wet-chemical scission of the aluminum silicate model compound Al(OH)2(H2O)–OSi(OH)3 at its Al–O linkage by HF combined with H3O⁺ in aqueous medium, 3 extra explicit H2O, [preassociated etchant] = 1 M, via initial coordination of the entering group to the metal by r2SCAN-D4/SMD//B3LYP-D4 (remark: this method missed its lab check; includes the metal's uptake of water; the metal may hold too few waters; forms with a further bridge, which can be much lower, were left out) -> Gibbs energy of the product complex relative to the separated reactants (25 °C) -75.5 kJ/mol
amorphous InGaO_x (In/Ga = 3/1), 16 non-hydroxyl O atoms (those within 4 Å of the defect) at two interstitial H from a split H2 (charge 0; as one H on metal and a hydroxyl; the metals nearest to either H are In at 1.9 Å, In at 2.4 Å, Ga at 2.4 Å, In at 2.5 Å and In at 2.9 Å) by r2SCAN (remark: not checked against measurements; a learned potential made the glass) -> mean initial-state O 1s binding-energy shift (relative to the same atoms without the defect) 0.02 eV
diffusion of the interstitial O along the coincidence interface of C54 TiSi2(001) with Ru(0001), matched at 1:3 surface cells, rotated by 29.9°, Ru strained by 2% and 1.4%, with a the shortest axis and c the longest by r2SCAN (remark: this method missed its lab check; an idealized interface) -> migration barrier (along [110]) 0.56 eV, migration barrier (in the plane, perpendicular to [110]) 0.56 eV, migration barrier in the easiest direction minus the bulk's 0.10 eV, migration barrier in the easiest direction minus the bulk's, plus the segregation energy -0.46 eV
amorphous InZnO_x (In/Zn = 2/1), O atom (bonded to 3 In and 1 Zn; 3.78 Å from the defect) at an O vacancy holding two H (charge +2; as one H on metal and a hydroxyl; the missing O was bonded to 4 In; nearest metals In at 2.1 Å, In at 2.3 Å, In at 2.3 Å, In at 2.7 Å and Zn at 3.7 Å) by HSE06 on r2SCAN geometries (remark: such values missed their lab check; a learned potential made the glass) -> quadrupole coupling C_Q of ¹⁷O 2.26 MHz
a-In–Ga–Zn–O with cation ratio In:Ga:Zn = 3:2:1, O atom (bonded to 2 In, 1 Ga and 1 Zn; 3.98 Å from the defect) at interstitial H (charge +1; as a hydroxyl; nearest metals Ga at 2.2 Å, Ga at 2.4 Å, Zn at 2.5 Å, In at 3.0 Å and In at 3.0 Å) by HSE06 on r2SCAN geometries (remark: such values missed their lab check; a learned potential made the glass) -> quadrupole coupling C_Q of ¹⁷O -2.66 MHz
alpha-quartz SiO2 (P3221), Al on Si's site next to Zr on Si's site, net spin 1 μB at charge 0 and 0 μB at charge -1 by HISS (remark: the pair isn't bound at some charges; such values missed their lab check) -> emission width at 0 K (electron capture at charge 0) 0.68 eV, emission width at 0 K (hole capture at charge -1) 0.58 eV
first transition state in the aqueous cleavage of the Al-O bond of [Al(OH)3-OSi(OH)3]⁻ (a cluster model of a silicate of Al) by HF2⁻, 3 further explicit waters, etchant at 1 mol/L, a path on which the metal first binds the new group; at this point: Al-F forms and H transfer by B3LYP-D4/C-PCM (remark: continuum solvation is poor at so high a charge) -> Al-O distance (bond to the leaving group) 1.771 Å, magnitude of the imaginary frequency 121 cm-1, Al-F distance (forming bond) 2.253 Å, angle between the forming bond and the bond to the leaving group 84 degrees
monoclinic (P21/c) HfO2 with Al on 6.25% of the cation sites and H on 3.12% of the anion sites, stress-free, one quasi-random Hf30Al2O62H2 cell by HSE06 on r2SCAN+rVV10 geometries (remark: not checked against measurements) -> energy relative to the polar Pca21 phase -60.3 meV per formula unit
F-terminated Si0.5Ge0.5(100)-(2×1) with one F per dimer atom, etch step (*Ge)(*Si)GeF2 + HF(g) → (*Ge)GeF3 + *SiH (HF breaking the Ge-Si back bond; once the site has reacted with 1 F2), Ge site (starting bonds F 1.72, F 1.78, Si 2.40, Ge 2.43 Å) whose 2.40 Å bond is broken, cell area 1.22 nm² by HSE06-D3(BJ)//r2SCAN+rVV10 (remark: not checked against measurements; one random arrangement of the alloy) -> adsorption energy before reaction (negative if bound) -0.42 eV, reaction energy (from the separated reactants to the product) -0.04 eV
HfO2 (Pca21), N on O's site next to N on O's site, charge +1, spin 1/2, on the O site with 3 Hf at a mean 2.10 Å and the O site with 3 Hf at a mean 2.10 Å, about C1 symmetry, nucleus: Hf with 6 O at 2.10 to 2.31 Å and 1 N at 2.17 Å, 3.04 Å from the atom with the most spin by r2SCAN on HSE06 geometries (remark: the electron may be partly the host's own) -> net spin on the atom (in its Voronoi cell) 0.034 electrons
tetragonal polymorph of HfO2 (P42/nmc) with 9.38% of its cation sites taken by Al and 9.38% by V, relaxed lattice parameters and positions (zero stress), one Hf26Al3V3O64 SQS, no configurational averaging by r2SCAN+rVV10 (remark: not checked against measurements; the tetragonal cell is distorted, and is tetragonal only on average) -> shortest edge of the pseudocubic cell 4.996 Å, middle edge of the pseudocubic cell 5.021 Å, longest edge of the pseudocubic cell 5.243 Å
Ir(111), with a quarter layer of O in fcc hollows (2×2), Cl atom (bonded to Si, and to Ir of the surface) of intact adsorbed SiCl2, coverage 0.98 per nm² by RPBE ΔSCF on r2SCAN+rVV10 geometries (remark: not checked against measurements; a bond of the surface opens) -> core-level Cl 2p3/2 binding-energy shift (relative to Cl bonded to Si in gaseous SiCl2, after adding the adsorbate-free surface's work function) -1.86 eV
interstitial O near the interface of amorphous ZrO2 on amorphous Al2O3, 1.5 Å into the amorphous Al2O3 from interface 1, bonded to 1 Al + 3 Zr at charge +2, bonded to 3 Al + 1 Zr at charge -2 by HSE06 (remark: one site in one model; includes a wider rearrangement of the stack; not converged with the cell's size; this method missed its lab check) -> effective correlation energy U (charge -1) -1.82 eV
two-atom system of uncharged Os and Ir in free space, classical trajectories on the repulsive branch of the lowest potential curve found, at the stated c.m. energy by scalar-relativistic PBE0 (remark: not checked against measurements) -> momentum-transfer cross section (at 100 eV) 5.18 Å², momentum-transfer cross section (at 300 eV) 3.61 Å², momentum-transfer cross section (at 1000 eV) 2.21 Å², momentum-transfer cross section (at 3000 eV) 1.31 Å²
single H adatom on monolayer MoTe2 by rev-vdW-DF2 (remark: the same calculation in r2SCAN+rVV10 missed its lab check on barriers; the program warned about an electronic state) -> hopping diffusion barrier in the easiest direction 1.122 eV
a free-standing (100) film of 6 cation layers cut from polar orthorhombic (Pca21) HfO2, polar axis c, 1×2 cell, bare, doped with 1 Be for Hf and 1 O vacancy per 51 Å² cell, dopants in the second cation layer by PBEsol on r2SCAN+rVV10 geometries (remark: the same calculation in r2SCAN+rVV10 missed its lab check; the doped film is only metastable with the dopants in the middle; includes a rearrangement of a face with the dopants in the middle) -> segregation energy from the film's middle (negative if favorable) -0.731 eV per Be
HfZrO4 (Pc), Y on Zr's site next to interstitial H, net spin 1 μB at charge -1 and 0 μB at charge -2, in a metastable form at charge -2 by r2SCAN (remark: one charge is never the lowest (negative U)) -> mass-weighted displacement ΔQ between the charge states (-1/-2) 6.22 amu^½ Å, largest displacement of an atom between the charge states (-1/-2) 0.70 Å
amorphous InGaO_x (In/Ga = 1/5), Ga atom (bonded to 4 O at 1.80 to 1.85 Å), pristine, quenched model 4 by LAK on r2SCAN geometries (remark: such values missed their lab check; a learned potential made the glass) -> quadrupole coupling C_Q of ⁷¹Ga 5.2 MHz
reaction Ru(C2H5)Cp(CO)2* + O* → Ru(cyclo[CCHCHCHCH])(C2H5)(CO)2* + OH* on Ru(10-11) by harmonic transition-state theory on r2SCAN+rVV10//rev-vdW-DF2 (remark: the same calculation in rev-vdW-DF2 missed its lab check on barriers; a ligand is bound by another atom than usual; an adsorbate's ring lies on the surface, and has nearly left its metal) -> log10 of the backward rate constant in s⁻¹ (300 °C, per site at unit coverages) -4.6
the gas-phase protolysis SiH2ClOH + H2O → SiH2(OH)2 + HCl by CCSD(T)//ωB97X-D3(BJ) (remark: the same calculation in ωB97M-V missed its lab check on activation energies) -> activation enthalpy at 298 K (from separated reactants, singlet path) 69.6 kJ/mol
ZrO2 + 6.25 at.% Sr (cation basis), orthorhombic Pbca, antipolar, with 3.12% of O sites empty to balance the dopant charge, epitaxially strained to the (001) plane of the polar phase at 0% biaxial strain, in its own lowest-energy orientation, single Zr30Sr2O62 SQS by r2SCAN (remark: not checked against measurements) -> shortest edge of the pseudocubic cell 5.079 Å, middle edge of the pseudocubic cell 5.162 Å, longest edge of the pseudocubic cell 5.310 Å
amorphous InGaO_x (In/Ga = 1/1), O atom (bonded to 2 In and 1 Ga at 1.83 to 2.18 Å), pristine, quenched model 7 by r2SCAN with semicore states (remark: such values missed their lab check; a learned potential made the glass) -> quadrupole coupling C_Q of ¹⁷O 2.99 MHz
amorphous In-Ga-Zn oxide (In:Ga:Zn = 2:1:3), O atom (bonded to 2 In and 2 Zn; 3.80 Å from the defect) at an O vacancy (charge +2; the missing O was bonded to 2 In and 2 Zn; nearest metals Zn at 2.1 Å, In at 2.3 Å, In at 2.3 Å, Zn at 2.4 Å and Zn at 3.5 Å) by r2SCAN (remark: such values missed their lab check; a learned potential made the glass) -> quadrupole coupling C_Q of ¹⁷O -3.89 MHz, field-gradient asymmetry η 0.04
the reaction CH3CH(CH3)OH* → CH3CH(CH3)O* + H* on Mo(110) precovered with 10.7 F per nm², 1.12 nm² cell by harmonic transition-state theory on r2SCAN+rVV10//rev-vdW-DF2 (remark: the same calculation in rev-vdW-DF2 missed its lab check on clean surfaces' barriers; the layer has a lower arrangement that the search missed; the barrier may be too high, as the path starts above the reactants' lowest state; may be too fast, as any rise to the separated fragments isn't counted) -> log10 of the forward rate constant in s⁻¹ (200 °C) 5.6, log10 of the forward rate constant in s⁻¹ (300 °C) 6.9, log10 of the forward rate constant in s⁻¹ (400 °C) 7.8
amorphous In-Ga-Zn oxide (In:Ga:Zn = 2:3:1), Ga atom (bonded to 5 O; to 4 O without the defect; 3.67 Å from the defect) at interstitial H (charge -1; as H on metal; nearest metals Zn at 1.6 Å, Ga at 1.7 Å, Ga at 3.2 Å, Ga at 3.5 Å and Zn at 3.6 Å) by LAK on r2SCAN geometries (remark: such values missed their lab check; a learned potential made the glass; usually not the lowest form at this charge) -> quadrupole coupling C_Q of ⁷¹Ga -10.5 MHz
antipolar Pbca HfO2 (001) slab in vacuum (6 cation layers), Miller indices referred to the 10.0 × 5.2 × 5.0 Å cell, unpassivated, 1 Al_Hf + 1 H_i per 52 Å² surface cell, dopants in the second cation layer by PBEsol on r2SCAN+rVV10 geometries (remark: not checked against measurements; includes a lasting rearrangement of the host; includes a move of the H to the surface) -> solution energy (taking up corundum and H2O and giving off monoclinic HfO2) -0.606 eV per Al, change on doping in the vacuum-level step (face near the dopants minus far face) -0.93 eV
aqueous conversion of [La(H3SiO4)2(H2O)6]⁺ (square antiprismatic, singlet, ligand bound by 2 O, protonated at O ×6) to [La(H3SiO4)2(H2O)4]⁺ (octahedral, singlet, ligand bound by 2 O, protonated at O ×6), balanced by liquid water; ligand, in any protonation state: silicate by LC-ωPBE-D3(BJ)/SMD//B3LYP-D4 with no outer waters (remark: not checked against measurements) -> standard Gibbs energy change at 25 °C 12.5 kJ/mol
alpha-Al2O3 (R-3c, rhombohedral), substitutional Ru on the Al site, charge +1, spin 1, about C1 symmetry, nucleus: O with 3 Al at 1.89 to 2.06 Å and 1 Ru at 1.98 Å, 1.98 Å from the atom with the most spin by PBEsol on HSE06 geometries -> isotropic ¹⁷O hyperfine coupling a -1.95 MHz, axial ¹⁷O hyperfine coupling b (A∥ = a + 2b) -4.06 MHz, quadrupole coupling eQVzz/h of ¹⁷O -2.88 MHz, net spin on the atom (in its Voronoi cell) 0.068 electrons
SiH3SiHSiH2* fragmentation step giving SiH3SiH* + SiH2* on a CoSi2(110) slab with an Co/Si mixed termination by rev-vdW-DF2 (remark: not checked against measurements) -> reaction energy (each species adsorbed separately) -0.67 eV
pre-reactive complex for the protonolysis reaction Ti(NH2)Cl3 + NH3 → Ti(NH2)2Cl2 + HCl in the gas phase, total electron spin 0 by PW6B95-D3(BJ)//ωB97X-D3(BJ) (remark: not checked against measurements) -> enthalpy at 298 K relative to the separated reactants -62.5 kJ/mol
amorphous In-Ga-Zn oxide (In:Ga:Zn = 2:1:2), Zn atom (bonded to 4 O; 2.62 Å from the defect) at interstitial H (charge -1; as a hydroxyl; nearest metals In at 2.6 Å, Zn at 2.6 Å, Zn at 2.6 Å, In at 2.7 Å and In at 2.8 Å) by LAK on r2SCAN geometries (remark: such values missed their lab check; a learned potential made the glass; it may ionize in a larger cell; metals trap two of the electrons, and in HSE06 such forms are almost never as stable as charge +1) -> quadrupole coupling C_Q of ⁶⁷Zn 28.3 MHz
the reaction Rh(MeCp)(chd)* → Rh(cyclo[CH2CHCHCHCHCH])(MeCp)* + H* on Rh(211) precovered with 11.2 H per nm², 1.78 nm² cell, chd: 1,3-cyclohexadiene by r2SCAN+rVV10//rev-vdW-DF2 (remark: the same calculation in rev-vdW-DF2 missed its lab check on clean surfaces' barriers; the barrier may be too low, as DFT didn't follow the whole path; DFT didn't follow the whole path; the slab's lower magnetic state isn't used; the clean surface's value is doubtful; it binds differently on the clean surface) -> energy of the transition state less that on the clean surface, both relative to the gas 0.76 eV